First-principles data

At the r2SCAN+rVV10 level, Sc-Ta co-doped Pbcn Hf₀.₅Zr₀.₅O₂ (3.12 cat.% Sc, 3.12 cat.% Ta) (zero pressure, one Hf₁₅Zr₁₅ScTaO₆₄ SQS) shows a volume per cation site of 36.55 Å³. At the r2SCAN level, W on Zn's site in zinc-blende ZnSe (space group F-43m) (remark: this charge state isn't settled) shows a Bader charge of the W atom (defect charge +1) of 1.20 e and a Bader charge of the W atom (defect charge 0) of 0.96 e. At the rev-vdW-DF2 level, SiIN(C(CH3)(NCH(CH3)2))(CH(CH3)2) adsorbed on Ni-terminated δ-Ni2Si(100) (axes b < a < c) shows a shortest bond from adsorbate N to surface Ni of 1.97 Å, a shortest bond from adsorbate Si to surface Ni of 2.17 Å, a shortest bond from adsorbate Si to surface Si of 2.77 Å, a shortest bond from adsorbate I to surface Ni of 2.57 Å, a longest C-C bond length within the adsorbate of 1.53 Å and a longest C-N bond length within the adsorbate of 1.49 Å. At the rev-vdW-DF2 level, the conversion of C₆H₆* and O* to OH* and cyclic CCHCHCHCHCH* on rhodium (211) (remark: not checked against measurements) shows a reaction energy (each species adsorbed separately) of 0.12 eV. According to ωB97X-D3(BJ), the transition state for the gas-phase abstraction reaction Al(CH₃)₂Cl + OH → Al(CH₂)(CH₃)Cl + H₂O (doublet PES) has a C-H distance (breaking bond) of 1.43 Å, a C-H Mayer bond order (breaking bond) of 0.45, a O-H distance (forming bond) of 1.24 Å and a O-H Mayer bond order (forming bond) of 0.43. According to r2SCAN+rVV10, tetragonal (P42/nmc) ZrO2 with La on 3.12% of the cation sites, Al on 3.12% of the cation sites and compensating vacancies on 1.56% of the O sites (stress-free, one quasi-random Zr30LaAlO63 cell) has an effective coordination number of La of 7.7, a mean bond length of La of 2.444 Å, an effective coordination number of Zr of 6.6, a mean bond length of Zr of 2.149 Å, an effective coordination number of Al of 4.0 and a mean bond length of Al of 1.818 Å. According to r2SCAN+rVV10//rev-vdW-DF2, the reaction Ru(chd)(CO)3(g) + SiCl4(g) + H2(g) → RuSi(s) + C6H6(g) + 3 CO(g) + 4 HCl(g) (chd: 1,3-cyclohexadiene) (remark: this method missed its lab check, putting depositions too far uphill) has an electronic reaction energy of 4.71 eV, a reaction free energy with each gas at 1 bar (200 °C) of 0.87 eV, a reaction free energy with each gas at 1 bar (300 °C) of 0.16 eV and a reaction free energy with each gas at 1 bar (400 °C) of -0.56 eV. At the RPBE//rev-vdW-DF2 level, the surface reaction Si₂H₆(ads) + F(ads) → SiH₃SiH₂(ads) + HF(ads) on Mo(110) bearing 7.1 preadsorbed F per nm² (periodic surface cell of 1.12 square nanometres) (remark: the layer rearranges into a higher form than its reference, and a lower one may exist; an adsorbate has partly split; an adsorbed state may be short-lived; it may split as it lands) shows an activation barrier from the separately adsorbed reactants of 1.57 eV. At the r2SCAN level, the Al_Ir-H_i pair in iridium (space group Fm-3m, no. 225) (supercell of 108 sites, pair distance 3.31 Å, 3 shared host neighbours, H with 6 neighbouring Ir) shows a change in the relaxation volume on pairing of 0.0 Å³, a largest displacement of a host atom of 0.04 Å, a Bader charge of Al of 2.24 e, a shortest Al-Ir distance of 2.71 Å, a displacement of Al off the lattice site of 0.01 Å and a Bader charge of H of 0.01 e. At the r2SCAN+rVV10 level, the etch step (*O)3SiCl + HF(g) + HF(g) → (*O)3SiF + HCl(g) + HF(g) (HF replacing Cl, with a second HF as the proton's relay) on α-cristobalite SiO2(101) with 4.9 Cl per nm² (1.63 nm² cell) (remark: this method missed its lab check on barriers) shows an activation barrier (from the adsorbed state) of 1.12 eV, a transition-state energy (relative to the separated reactants) of 0.45 eV and a reverse barrier (from the adsorbed products) of 1.53 eV. At the HSE06 level, a substitutional gold impurity at the carbon site in 4H-silicon carbide (lattice site of multiplicity 2 and Wyckoff letter b, bonded to 4 Si, bond lengths averaging 1.88 Å) (remark: spin-orbit coupling matters here, and is left out; less sure for a partly filled d or f shell; the host's gap may be too narrow) shows a transition level above valence band (0/-1) of 2.80 eV and a transition level below conduction band (0/-1) of 0.34 eV. At the HSE06 (partly with r2SCAN force constants) + T-matrix and Boltzmann transport level, oxygen vacancies in magnesium oxide (neutral defects at 1e20 cm⁻³) (remark: the same calculation in r2SCAN missed its lab check; the change in the bonds probably reaches beyond the atoms calculated; a lower structure may have been missed; this charge state may not be the stable one) shows a lattice thermal conductivity at 200 K of 81.0 W/(m K), a lattice thermal conductivity at 400 K of 37.1 W/(m K) and a lattice thermal conductivity at 600 K of 23.3 W/(m K). According to transition-state theory on optB88-vdW//r2SCAN+rVV10, the reaction [C2H3O2]* + Hf(NMe2)4 → NMe2* + [C2H3O2]Hf(NMe2)3* (Hf(NMe2)4 = tetrakis(dimethylamido)hafnium) at a full inhibitor layer of acetic acid (bound by AcOH → C2H3O2* + ½ H2; 7.6 per nm²) on clean ruthenium (0001) surface (10 Pa gas pressure, 1.57 nm² cell) (remark: not checked against measurements; from a constrained structure, not a true saddle; its electronic state is in doubt; with estimated vibrations) has a log10 of the rate constant of the reaction from the adsorbed state in s⁻¹ (250 °C) of -40.6. According to r2SCAN+rVV10//rev-vdW-DF2, the reaction Al(CH2CHCH2)I2* → Al(CH2CHCH2)I* + I* on Al/Rh-terminated RhAl(110) (remark: this method puts whole depositions too far uphill) has a reaction energy (each species adsorbed separately) of -0.18 eV. According to RPBE//r2SCAN+rVV10, the reaction HBr(g) → Br(surface) + 1/2 H2(g) on initially bare Si0.5Ge0.5(100), with buckled dimers (p(2×2)), after adsorbing 1.6 Br per nm² (1.23 nm² cell) (remark: r2SCAN+rVV10 missed its lab check on metals; one random arrangement of the alloy) has a mean reaction energy (from zero up to this coverage) of -1.25 eV. According to r2SCAN, molybdenum disilicide (space group I4/mmm, no. 139) (C11b-type, uniaxial deformation normal to the (100) plane, zero transverse strain) (remark: not checked against measurements; approximate; only a few wavevectors were tested) has a true stress at the first instability (by a soft phonon) of 42.3 GPa and an engineering tensile strain at the first instability of 16.4 %. According to r2SCAN-D4//ωB97X-D3(BJ), the AlClF₂···TiCl₃F product complex formed by gas-phase ligand exchange between AlF₃ and TiCl₄ (in the singlet electronic state) (remark: not checked against measurements) has an enthalpy at 298 K relative to the separated reactants of -114.1 kJ/mol. At the ωB97M-V/C-PCM//B3LYP-D4 level, the attack of HF₂⁻ on Si(OH)₃-CH₂SiH₃ (a cluster representing SiC or SiCO) with Si–C cleavage in water (no further explicit waters, etchant at 1 mol/L, associative path) (remark: this method missed its lab check; with so few waters the separated reactants lie too high, so the etchant seems too reactive) shows a Gibbs energy of the reactant complex relative to the separated reactants (25 °C) of -2.3 kJ/mol, a Gibbs energy of the first transition state relative to the separated reactants (Si-F forms, 25 °C) of 41.9 kJ/mol, a Gibbs energy of the intermediate relative to the separated reactants (adduct, 25 °C) of 23.0 kJ/mol, a Gibbs energy of the second transition state relative to the separated reactants (Si-C breaks and H transfer, 25 °C) of 121.8 kJ/mol and a Gibbs energy of the product complex relative to the separated reactants (25 °C) of -101.0 kJ/mol. At the ωB97X-D3(BJ) level, gaseous CFI⁻ (doublet, anion of: fluoroiodomethylene) shows a C-F distance of 1.359 Å, a C-I distance of 2.473 Å and a F-C-I angle of 102 degrees. According to harmonic transition-state theory on optB88-vdW//rev-vdW-DF2, the reaction CHNH2* → NH2* + CH* on Co(0001) (remark: the same calculation in rev-vdW-DF2 missed its lab check on barriers) has a log10 of the forward rate constant in s⁻¹ (200 °C) of 6.2, a log10 of the forward rate constant in s⁻¹ (300 °C) of 7.5, a log10 of the forward rate constant in s⁻¹ (400 °C) of 8.4 and a log10 of the backward rate constant in s⁻¹ (300 °C, per site at unit coverages) of 1.9. At the transition-state theory on HSE06-D3(BJ) on r2SCAN+rVV10 geometries level, a single Ne atom on a pristine freestanding hexagonal SiO₂ bilayer (remark: not checked against measurements; rough, by a factor of ten or more; no tunnelling) shows a log10 of the rate of crossing the barrier through the sheet in s⁻¹ (per opening, from the gas at 1 bar, 25 °C) of 1.6 and a log10 of the rate of crossing the barrier through the sheet in s⁻¹ (per opening, from the gas at 1 bar, 400 °C) of 4.4. At the r2SCAN+rVV10 level, O-vacancy defect near the interface of an amorphous HfO₂ film on amorphous In₂O₃ (2.0 Å into the amorphous HfO2 from interface 1, total charge 0, reaction: the O vacancy + H2 → 2 H on its cations) (remark: one path at one site in one model; the H2 is bound to the site; a lower spin state wasn't relaxed; not checked against measurements) shows a reverse barrier of 1.11 eV. At the RPBE level, a single Mo adatom on the W_0.75Mn_0.25 top layer of W(110) (remark: the same calculation in r2SCAN+rVV10 missed its lab check on metal adatoms; the added element's arrangement is assumed) shows an adsorption energy from the free atom (negative if bound) of -5.120 eV. At the DLPNO-CCSD(T)/CBS//B3LYP-D4 plus ωB97M-V/SMD solvation level, aqueous-phase Si–F scission of Si(OH)₂F-F by the OH⁻ ion (associative attack at 1 molar etchant, with 3 more water molecules included explicitly) (remark: this method missed its lab check) shows a Gibbs energy barrier at 25 °C (largest rise from the reactants or any minimum reached first) of 58.5 kJ/mol and a log10 of the Eyring rate per bond in s⁻¹ (25 °C, 1 mol/L of etchant) of 2.5.